Simulation summary

At the SevenNet-l3i5 (machine-learned potential) level, Al₃NAs₂ (space group I4̄m2) (remark: doubtful: it relaxed to a cell whose proportions differ from the given one's by over 8%) shows a bulk modulus B of 82 GPa.

At the PET-OMAD-S (machine-learned potential) level, LiPd₃ (space group Pm3̄m) (in the unit cell of Pd₃Sn) shows a bulk modulus B of 65 GPa.

According to PET-OMAD-S (machine-learned potential), In2Sb2SeTe5 (space group Cm) has a bulk modulus B of 35 GPa.

According to LDA, Al3PAs2 (space group P3m1) has a bulk modulus B of 79 GPa.

According to GGA-PBE, rocksalt InN (space group Fm3̄m) has a bulk modulus B of 159 GPa. Experimentally, InN (Fm-3m) has a bulk modulus of 163 GPa (rock-salt, high-pressure phase, zero-pressure value, energy-dispersive XRD).

According to PET-MAD-S 1.6 (machine-learned potential), AlGaZn (space group P4mm) (remark: doubtful: it relaxed to a cell whose proportions differ from the given one's by over 8%) has a bulk modulus B of 67 GPa.

According to GGA-PBEsol, InGaAlN3 (space group P3m1) has a bulk modulus B of 168 GPa.

At the GFN1-xTB (tight binding) level, wurtzite GaN shows a bulk modulus B of 98 GPa. Experiment gives it a bulk modulus of 210 GPa (wurtzite, 300 K, adiabatic, from the measured elastic constants).

According to GGA-PBE, hcp Pd (space group P6₃/mmc) has a bulk modulus B of 165 GPa. Experimentally, Pd (Fm-3m) has a bulk modulus of 180.8 GPa (300 K).

At the SevenNet-0 (machine-learned potential) level, ZrSnBa₂O₆ (space group P4/mmm) shows a bulk modulus B of 145 GPa.

According to GGA-PBE, CdHg5S6 (space group Pm) has a bulk modulus B of 51 GPa.

According to GGA-PBE, ZnAgMg₂ (space group Fm3̄m) has a bulk modulus B of 57 GPa.

At the r²SCAN level, pyrite-type PdSe₂ shows a bulk modulus B of 92 GPa.

According to MACE-MPA-0 (machine-learned potential), CaCsClI₂ (space group P4/mmm) has a bulk modulus B of 17 GPa.

According to EAM (force field), Cu₄Pt (space group R3̄m) has a bulk modulus B of 138 GPa.

According to SevenNet-0+D3(BJ) (machine-learned potential), Sc2GaAlO6 (space group R3) has a bulk modulus B of 186 GPa.